## BeLiSb (space group #216)
r2SCAN, averaged at 300 K results
mean hole effective mass mh*: 0.24 m_0

## NbON (space group #59)
r2SCAN+D4, averaged at 300 K results
mean hole effective mass mh*: 0.38 m_0

## TlBO3 (space group R-3c)
r2SCAN, averaged at 300 K results
mean hole effective mass mh*: 1.49 m_0

## Ag2CdTeI2 (space group Imm2)
r2SCAN+rVV10, averaged at 300 K results
mean hole effective mass mh*: 0.81 m_0

## CdZnV4O12 (space group P-1)
r2SCAN, averaged at 300 K results
mean hole effective mass mh*: 1.41 m_0

## HgSe₂C₂N₂ (space group #14)
r2SCAN+D4, averaged at 300 K results
mean hole effective mass mh*: 1.36 m_0

## orthorhombic perovskite HfBaS₃
r2SCAN+rVV10, averaged at 300 K results
mean hole effective mass mh*: 1.45 m_0

## CdMg₂As₂ (space group #164)
a calculation of effective masses (r2SCAN on HSE06's structure, without spin-orbit coupling) results
mean hole effective mass mh*: 0.42 m_0
electron density-of-states effective mass: 0.74 m_0
effective electron mass mn* in the direction of lowest mass: 0.17 m_0
electron effective mass in the heaviest direction: 0.23 m_0
splitting between the lowest and next conduction bands at the conduction band minimum: 1.86 eV
hole DOS mass: 1.88 m_0